Simulation summary

Within rev-vdW-DF2, the reaction CH3C(CH)(CH3)NH2* → CH3C(C)(CH3)NH2* + H* on Ni(111) (remark: this method missed its lab check) is found to have an activation barrier relative to the adsorbed reactant of 0.38 eV. A Si dangling bond (backed by three Si, a centre of the Pb family) with added H near the interface of Si(001)/Si4O5N2 interface (z = 0.9 Å into Si, with z = 0 at interface 1) was studied in HISS (remark: one site in one model; a lower structure may be missing; the same calculation in HSE06 missed its lab check), where its binding energy Eb referenced to an isolated H atom, positive for a bound state, with the defect charge unchanged at 0 equals 3.23 eV, its binding energy Eb with respect to a free H atom (EF at the Si VBM, Eb > 0 if bound) equals 3.23 eV, its dissociation energy to release a free H atom with the Fermi level at midgap of Si (positive if bound) equals 3.23 eV and its energy required to remove H as a free atom with EF at the bottom of the Si conduction band equals 3.23 eV. Within G0W0@r2SCAN + r2SCAN relaxation energies, the point defect Au_Zn in wurtzite ZnO (remark: spin-orbit coupling matters here, and is left out; less sure for a partly filled d or f shell; the host's gap may be too narrow; not converged with the cell's size; not checked against measurements) is found to have a (-1/0) charge transition level above the VBM of 1.76 eV. Experiment gives ZnO (P63mc) a defect level above the valence band of 450 meV (for Au, acceptor, on Zn site). Within DFT (r2SCAN), a Ga atom (bonded to 4 O; 3.66 Å from the defect) at an O vacancy (charge +2; the missing O was bonded to 2 In and 1 Ga; nearest metals In at 2.2 Å, Ga at 2.3 Å, In at 2.6 Å, In at 3.0 Å and Ga at 3.4 Å) in non-crystalline In–Ga–Zn oxide with [In]:[Ga]:[Zn] = 3:2:1 (remark: not checked against measurements; a learned potential made the glass; without the cell's charged background, about 0.2 eV higher per unit of positive charge; with the core hole its sign may differ) is found to have a Ga 1s binding energy shift in the initial-state approximation, relative to the Ga mean in the pristine film of 0.21 eV and an initial-state chemical shift of the Ga 1s XPS binding energy from the same atom's defect-free value of 0.16 eV. Within r2SCAN + T-matrix and Boltzmann transport, the point defect Mn_Al in 2H-AlN (charge state 0, 4 unpaired spins, defect concentration 1e20 cm⁻³, isotropic average) (remark: this method missed its lab check; leaves out scattering by the defect's spin or reorientation) is found to have a LTC at room temperature with the defect modelled solely by its mass difference ΔM of 232 W m⁻¹ K⁻¹ and a phonon thermal conductivity at room temperature with defect-induced force-constant changes but no mass difference of 190 W m⁻¹ K⁻¹. Within ωB97X-D3(BJ), the protonolysis reaction SiH(CH3)3(g) + HCOOH(g) → Si(CH3)3(OCHO)(g) + H2(g) is found to have a length of the newly formed Si–O bond in the first product of 1.72 angstrom, a Mayer bond order of the first product's new silicon–oxygen bond of 0.98, a Hirshfeld atomic charge of silicon in product 1 of 0.45 e, a H–H bond distance (new bond, second product) of 0.76 angstrom and a MBO of the newly formed H–H bond in the second product of 1.00. Within HSE06 on r2SCAN geometries, the recoil ejection of Cl from the surface of Si(111), with one H on each top Si atom, then modified (H replaced by Cl: 7.8 per nm²) (kick along the outward normal to the Cl atom, which has 1 Cl-Si bond to the surface and is outermost, 1.15 nm² cell at 0 K) (remark: the same calculation in r2SCAN missed its lab check on differences between elements' cohesive energies) is found to have an energy to remove a neutral Cl atom to infinity without relaxation of 3.99 eV. Within LAK on r2SCAN geometries, an O atom (bonded to 1 In, 1 Ga and 2 Zn; 2.57 Å from the defect) at an O vacancy holding two H (charge +2; as one H on metal and a hydroxyl; the missing O was bonded to 1 In and 3 Zn; nearest metals Zn at 2.0 Å, Zn at 2.0 Å, In at 2.1 Å, Zn at 2.4 Å and Zn at 3.6 Å) in non-crystalline In–Ga–Zn oxide with [In]:[Ga]:[Zn] = 1:1:2 (remark: such values missed their lab check; a learned potential made the glass) is found to have a ¹⁷O quadrupolar coupling constant C_Q of 3.31 MHz. An O atom (of a hydroxyl; neighbours In at 2.10 Å (which has 4 O), In at 2.26 Å (6 O); H at 0.979 Å; 0.98 Å from the defect) at interstitial H (charge +1; as a hydroxyl; nearest metals Zn at 2.5 Å, Zn at 2.6 Å, In at 2.6 Å, In at 2.6 Å and In at 2.8 Å) in non-crystalline In–Ga–Zn oxide with [In]:[Ga]:[Zn] = 5:1:6 (1 eV broadening applied, energy calibrant: measured ZnO peak) was studied in r2SCAN with half a core hole (remark: not checked against measurements; a learned potential made the glass), where its absolute height of the 1st of 3 peaks in the oxygen K-edge absorption spectrum equals 0.54 Mb, its O K-edge XAS intensity at the top of peak 2 of 3 (as a cross section) equals 1.48 Mb and its O K-edge XANES peak cross-section (peak 3 of 3) equals 0.59 Mb. Within hybrid DFT (HSE06), V_C-V_C in 4H-SiC (most favourable atomic arrangement for each defect charge) (remark: not checked against measurements) is found to have an ε(+2/+1) − E_VBM at ΔV/V = -1.5% (hydrostatic) of 1.333 eV, an ε(+2/+1) − E_VBM at ΔV/V = +1.5% (hydrostatic) of 1.371 eV, a (+2/+1) charge transition level above the VBM at -2% biaxial strain in the (001) plane of 1.297 eV, a (+2/+1) charge transition level above the VBM at +2% biaxial strain in the (001) plane of 1.278 eV, a defect level E(+2/+1) − Ev in the most stable orientation, uniaxially stressed along [100] to -1% strain of 1.244 eV and a defect level E(+2/+1) − Ev in the most stable orientation, uniaxially stressed along [100] to +1% strain of 1.247 eV. HfO2 (Pca2₁) (0% biaxial strain in the (011) plane of the film) was studied in DFT (PBEsol) (remark: not checked against measurements), where its mean static relative permittivity at constant strain equals 22.3, its film k value (static, out-of-plane, fixed strain) equals 23.4, its ε∞ (mean) equals 5.14, its static k value along the long a-axis at fixed strain equals 19.9, its low-frequency dielectric constant along [010], clamped cell equals 24.7 and its static dielectric constant parallel to the polarization axis c at constant strain equals 22.2. An O atom (bonded to 1 In, 1 Ga and 1 Zn; 3.22 Å from the defect) at an O vacancy holding one H (charge -1; as H on metal; the missing O was bonded to 3 In; nearest metals In at 1.9 Å, In at 2.0 Å, In at 2.2 Å, Zn at 3.0 Å and In at 3.1 Å) in non-crystalline InGaZnO4 was studied in HSE06 on r2SCAN geometries (remark: such values missed their lab check; a learned potential made the glass; it may ionize in a larger cell; metals trap two of the electrons, and in HSE06 such forms are almost never as stable as charge +1), where its ¹⁷O quadrupolar coupling constant C_Q equals 4.41 MHz. N on O's site next to P on Si's site in α-quartz SiO2 [P3221] (in its lowest form at each charge) was studied in DFT (r2SCAN) (remark: not checked against measurements), where its defect relaxation volume for q = 0 equals -4.1 Å^3, its rate of change of formation energy with (001) in-plane biaxial tensile strain at charge 0 equals 16 meV/%, its strain derivative of the defect formation energy for uniaxial stress along [100] (tensile strain positive), charge state 0, minimum over defect orientations equals -2 meV/% and its dE_f/dε for uniaxial stress ∥ [100] (ε > 0 in tension, q = 0, max. over orientations) equals 19 meV/%. surface decomposition of Al(CH3)ClF* to Al(CH3)Cl* + F* on the Al termination of RuAl(100) was studied in harmonic transition-state theory on optB88-vdW//rev-vdW-DF2 (remark: the same calculation in rev-vdW-DF2 missed its lab check on barriers), where its log10(kf/s⁻¹) at 200 °C equals 3.2, its log10(kf/s⁻¹) at 300 °C equals 5.0, its log10(kf/s⁻¹) at 400 °C equals 6.2, its 300 °C reverse rate constant per site at unit coverages, log10(k/s⁻¹) equals 10.2 and its reactive sticking coefficient at 300 °C (log10) equals 0.0. Within rev-vdW-DF2, SiCl4 on Co(0001) is found to have a maximum Cl-Si bond length within the adsorbate of 2.04 angstrom. The nearest metal to an H on metal at interstitial H (charge -1) in non-crystalline In–Ga–Zn oxide with [In]:[Ga]:[Zn] = 3:1:2 was studied in DFT (r2SCAN) (remark: such values missed their lab check; a learned potential made the glass; some sites aren't minima in HSE06; some sites include a lasting rearrangement of the glass; most sites probably have a lower form), where its ⁷¹Ga QCC magnitude (C_Q), avg. of 4 sites where the metal is Ga equals 18.9 MHz, its minimum absolute ⁷¹Ga quadrupolar coupling constant C_Q among 4 sites where that atom is Ga equals 7.9 MHz, its absolute ⁷¹Ga C_Q (highest of 4 sites where that metal is Ga) equals 27.7 MHz and its 1σ dispersion of the absolute quadrupole coupling constant C_Q of gallium-71 over 4 sites occupied by gallium equals 8.3 MHz. a Pca2_1 ZrO2 (001) slab in vacuum (3 cation layers) (polar axis along c, 1×2 supercell, 1 O²⁻ transferred from the negative to the positive surface per 53 Å²) was studied in r2SCAN+rVV10 (remark: not checked against measurements; it may have no barrier to the lower form; rough, as the bare film leaves this phase; only metastable), where its surface charge-pair formation energy E_f with respect to the clean film (per pair, negative when favoured) equals 2.973 eV. the aqueous reaction H2SO4 + Si(OH)3(OSiF(OH)2) → SiF(OH)2(OS(O)2(OH)) + Si(OH)4 (pure water as a continuum only, non-dissociated solutes at 1 mol/L) was studied in DLPNO-CCSD(T)/CBS//B3LYP-D4 plus ωB97M-V/SMD solvation (remark: checked against only a few measurements), where its reaction Gibbs energy ΔrG at 25 °C equals 28.1 kJ/mol. the reaction CH2CHC* → CHCHC* + H* on Sc/Si-terminated ScSi(010) (axes c < a < b) was studied in harmonic transition-state theory on RPBE//rev-vdW-DF2, where its log10(kf/s⁻¹) at 200 °C equals 3.9, its log10(kf/s⁻¹) at 300 °C equals 5.4, its log10(kf/s⁻¹) at 400 °C equals 6.4 and its 300 °C reverse rate constant per site at unit coverages, log10(k/s⁻¹) equals 3.2. The reaction O-ZnEt* + H2O → O-Zn(OH)* + C2H6 (co-reactant's ligand exchange; following O-H* + ZnEt2 → O-ZnEt* + C2H6; the grafted Zn is bonded to one O and two OH of the surface) on hydroxylated beta-Ga2O3 (010) surface with 5.8 terminal and 5.8 bridging OH groups per square nanometre (surface cell area 1.37 nm²) was studied in RPBE//r2SCAN+rVV10 (remark: r2SCAN+rVV10 missed its lab check on barriers; the barrier may be largely the molecule's release from another site), where its Ea (relative to the adsorbed state) equals 0.62 eV, its ETS relative to separated reactants equals 0.53 eV and its reverse activation energy from the adsorbed products equals 1.17 eV. Within optB88-vdW//rev-vdW-DF2, the reaction RuCp2* → Ru(cyclo[CCHCHCHCH])(Cp)* + H* on Ru(0001) precovered with 1.9 (Cp) per nm² (1.59 nm² surface supercell) (remark: the same calculation in rev-vdW-DF2 missed its lab check on clean surfaces' barriers) is found to have an activation barrier relative to the adsorbed reactant of 0.17 eV. Within r2SCAN ΔSCF on r2SCAN+rVV10 geometries, a surface Co atom (bonded to 7 Si, and to Cl of the adsorbate; 0.5 Å below the adsorbate-free surface's top heavy atom) beside reacted WCl5 (split into Cl2W (on Co and Si), 2 × Cl (on Si) and Cl (on Co and Si)) on clean Si-Co-Si trilayer-terminated CoSi2(111) (θ = 0.91 nm⁻²) (remark: its lab check passed, but had no case like this; its calibration, in a metal, may not carry over; other products may be lower) is found to have a Co 2p3/2 core-electron binding energy (CEBE) from EF on a scale anchored to one measured line of 778.34 eV. Within r2SCAN+rVV10, one Pd atom on suspended graphene with a hexa-vacancy comprising one hexagonal ring (remark: not checked against measurements; the atom falls into the opening, which then holds it; leaving the opening costs more) is found to have a permeation barrier across the sheet, referenced to the landing site of 0.00 eV. the aqueous-phase conversion of [MoF5(H2O)]²⁻ to [MoF6]³⁻ by uptake of F⁻ and loss of H2O was studied in ωB97M-V/SMD//B3LYP-D4 with no outer waters (remark: this method missed its lab check; the method's mean absolute error on like measurements is 8.1 log units), where its base-10 logarithm of the binding constant K at 25 °C equals 8.2 and its standard Gibbs energy of reaction (ΔrG°) at 25 °C equals -46.5 kJ/mol. antipolar orthorhombic (Pbca) ZrO2 with Y on 12.5% of the cation sites and compensating vacancies on 3.12% of the O sites, with the dopants clustered on neighbouring sites (stress-free, Zr28Y4O62 cell) was studied in HSE06 on r2SCAN+rVV10 geometries (remark: not checked against measurements; the polar phase is strongly distorted), where its relative energy with respect to the ferroelectric Pca2_1 phase equals -3.0 meV per formula unit. Y,F-codoped polar orthorhombic ZrO2 (Pca2₁) with Y on 3.12% of cation sites and F on 1.56% of anion sites (unstressed, disorder represented by a single Zr31YO63F quasirandom cell) was studied in r2SCAN+rVV10 (remark: not checked against measurements), where its ε∞ (mean) equals 5.00. gaseous NbO2Br (name: bromodioxoniobium) was studied in binary-encounter-Bethe (BEB) theory on Hartree-Fock orbitals with an ωB97M-V threshold (remark: not checked against measurements; Hartree-Fock's electronic state may differ from DFT's), where its total electron impact ionisation cross-section at 12 eV equals 0.126 Å², its total electron impact ionisation cross-section at 15 eV equals 1.18 Å², its total electron impact ionisation cross-section at 20 eV equals 3.58 Å², its total electron impact ionisation cross-section at 30 eV equals 6.73 Å², its total electron impact ionisation cross-section at 50 eV equals 9.33 Å² and its total electron impact ionisation cross-section at 70 eV equals 10.0 Å². Within r2SCAN+rVV10, wurtzite Zn0.67Mg0.33O with 4.17% Li on the cation sublattice compensated by V_O on 2.08% of O sites (σ = 0, monodomain, single SQS configuration, Zn30Mg16Li2O47) (remark: not checked against measurements) is found to have an elastic stiffness constant C11 of 192 GPa, an elastic stiffness constant C12 of 114 GPa, an elastic stiffness constant C13 of 101 GPa, an elastic stiffness constant C33 of 175 GPa and an elastic stiffness constant C44 of 41 GPa. Within hybrid DFT (HSE06), P on S's site in zinc-blende ZnS [F-43m] (in its lowest form at each charge) (remark: not checked against measurements) is found to have a charge-state -1 relaxation volume, Fermi level pinned to the valence band edge of 2.3 Å^3, a relaxation volume of the defect with charge -1, electron chemical potential at the CBM of -7.9 Å^3, a strain derivative of the defect formation energy, dE_f/dε, for biaxial tension in the (001) plane, q = -1, EF at the VBM of -9 meV/% and a rate of change of formation energy with axial tensile strain, stress applied along [110] only, charge -1, electron chemical potential at the valence band maximum of -4 meV/%. Within ωB97X-D3(BJ), gaseous ZnMe(OtBu)⁺ (doublet, cation of: (tert-butoxo)(methyl)zinc) is found to have a zero-point energy of 4.357 eV. Within PBEsol on HSE06 geometries, F_N-V_Ga in hexagonal GaN (charge +1, spin 1, about Cs symmetry, nucleus: Ga with 4 N at 1.92 to 1.95 Å, 1.92 Å from the atom with the most spin, mean of 2 alike) (remark: the ground state is unsure) is found to have a ⁶⁹Ga nuclear quadrupole coupling eQV_zz/h of -9.85 MHz and a spin-up minus spin-down electron count in the atom's Voronoi cell of -0.001 electrons. A surface Ni atom (bonded to 4 Si, and to Cl and Mo of the adsorbate; 0.4 Å above the adsorbate-free surface's top heavy atom) beside intact adsorbed MoO2Cl2 on NiSi(010) (clean surface, Pnma indexing, b = shortest axis) (θ = 0.89 nm⁻²) was studied in PBEsol ΔSCF on r2SCAN+rVV10 geometries (remark: its lab check passed, but had no case like this; the thin slab distorts; the surface is metastable, as it has a lower form; its calibration, in a metal, may not carry over), where its Ni 2p3/2 core-electron binding energy (CEBE) from EF on a scale anchored to one measured line equals 852.88 eV.